DFT results

[DFT-r2SCAN] monoclinic TiZrMoSi6 in #3: mean distance from the Zr site to its 10 nearest neighbours = 2.728 Å